DFT results

compound	case	theory	remark	result
low-density amorphous InGaZnO₄ (5.53 g/cm³)	In atom (bonded to 5 O; to 6 O without the defect; 2.32 Å from the defect) at an O vacancy (charge +2; the missing O was bonded to 2 In, 1 Ga and 1 Zn; nearest metals Ga at 2.2 Å, In at 2.3 Å, In at 2.6 Å, Zn at 3.7 Å and Zn at 3.7 Å)	HSE06 on r2SCAN geometries	such values missed their lab check, which had only other elements; a learned potential made the glass; includes a lasting rearrangement of the glass	¹¹⁵In quadrupolar coupling constant C_Q 132 MHz
amorphous In₂O₃	In atom (bonded to 6 O; 3.81 Å from the defect) at an O vacancy holding one H (charge -1; as H on metal; the missing O was bonded to 3 In; nearest metals In at 2.1 Å, In at 2.4 Å, In at 2.5 Å, In at 3.2 Å and In at 3.6 Å)	r2SCAN meta-GGA	such values missed their lab check, which had only other elements; a learned potential made the glass; it may ionize in a larger cell; metals trap two of the electrons, and in HSE06 such forms are almost never as stable as charge +1; includes a lasting rearrangement of the glass; the sign means little, as η is near 1	¹¹⁵In quadrupolar coupling constant C_Q -65 MHz; EFG tensor asymmetry 0.90
a-In–Ga–Zn–O with cation ratio In:Ga:Zn = 2:1:2	In atom (with a share of the trapped electrons; neighbours O at 2.12, 2.19, 2.39 and 2.42 Å; nearest metal In at 3.10 Å; 1.85 Å from the defect) at an O vacancy (charge 0; the missing O was bonded to 3 In; nearest metals In at 1.8 Å, In at 1.9 Å, In at 2.5 Å, In at 3.2 Å and Zn at 3.5 Å)	HSE06 on r2SCAN geometries	such values missed their lab check, which had only other elements; a learned potential made the glass	¹¹⁵In quadrupolar coupling constant C_Q 273 MHz; EFG tensor asymmetry 0.33
a-In–Ga–Zn–O with cation ratio In:Ga:Zn = 10:1:1	In atom (bonded to 5 O; 3.60 Å from the defect) at an O vacancy (charge 0; the missing O was bonded to 3 In; nearest metals In at 1.4 Å, In at 2.1 Å, In at 2.2 Å, In at 3.2 Å and In at 3.6 Å)	r2SCAN meta-GGA	such values missed their lab check, which had only other elements; a learned potential made the glass	¹¹⁵In quadrupolar coupling constant C_Q -256 MHz; EFG tensor asymmetry 0.81
a-In–Ga–Zn–O with cation ratio In:Ga:Zn = 4:1:1	In atom (with a share of the trapped electrons; neighbours O at 2.07, 2.21, 2.21, 2.38 and 2.42 Å; nearest metal Ga at 2.86 Å; 1.81 Å from the defect) at an O vacancy holding one H (charge -1; as H on metal; the missing O was bonded to 4 In; nearest metals Ga at 1.7 Å, In at 1.7 Å, In at 1.8 Å, In at 3.2 Å and Zn at 3.6 Å)	HSE06 on r2SCAN geometries	such values missed their lab check, which had only other elements; a learned potential made the glass; it may ionize in a larger cell; metals trap two of the electrons, and in HSE06 such forms are almost never as stable as charge +1; the sign means little, as η is near 1	¹¹⁵In quadrupolar coupling constant C_Q -139 MHz; EFG tensor asymmetry 0.92
amorphous In-Ga-Zn oxide (In:Ga:Zn = 4:2:3)	In atom (bonded to 6 O; 3.03 Å from the defect) at interstitial H (charge +1; as a hydroxyl; nearest metals Zn at 2.3 Å, Zn at 2.4 Å, Zn at 2.4 Å, In at 2.5 Å and Ga at 3.0 Å)	LAK on r2SCAN geometries	such values missed their lab check, which had only other elements; a learned potential made the glass	¹¹⁵In quadrupolar coupling constant C_Q 79 MHz
indium zinc oxide (amorphous, 2 In per 1 Zn)	In atom (bonded to 6 O at 2.09 to 2.33 Å), defect-free, quenched sample 2	LAK on r2SCAN geometries	such values missed their lab check, which had only other elements; a learned potential made the glass	¹¹⁵In quadrupolar coupling constant C_Q -122 MHz
a-In–Ga–Zn–O with cation ratio In:Ga:Zn = 5:1:3	In atom (bonded to 5 O; to 6 O without the defect; 3.84 Å from the defect) at an O vacancy holding one H (charge +1; as H on metal; the missing O was bonded to 3 In and 1 Zn; nearest metals In at 1.9 Å, In at 2.5 Å, In at 2.5 Å, Zn at 2.6 Å and In at 3.3 Å)	r2SCAN meta-GGA	such values missed their lab check, which had only other elements; a learned potential made the glass; includes a lasting rearrangement of the glass	¹¹⁵In quadrupolar coupling constant C_Q -207 MHz; EFG tensor asymmetry 0.28